Calculated properties

bare wurtzite ZnO(10-10), recoil ejection of Zn from the surface, kick along the outward normal to the Zn atom, which has 4 Zn-O bonds to the surface and lies 0.84 Å below the highest atom, 1.34 nm² cell at 0 K, one trajectory after a recoil of 14.72 eV by r2SCAN molecular dynamics -> local magnetic moment in the atomic spheres of the Zn at 8.18 fs 0.00 μ_B, local magnetic moment in the atomic spheres of the Zn at 16.66 fs 0.00 μ_B, local magnetic moment in the atomic spheres of the Zn at 23.97 fs 0.00 μ_B, local magnetic moment in the atomic spheres of the Zn at 33.31 fs 0.00 μ_B, local magnetic moment in the atomic spheres of the Zn at 41.88 fs 0.00 μ_B, local magnetic moment in the atomic spheres of the Zn at 53.62 fs 0.30 μ_B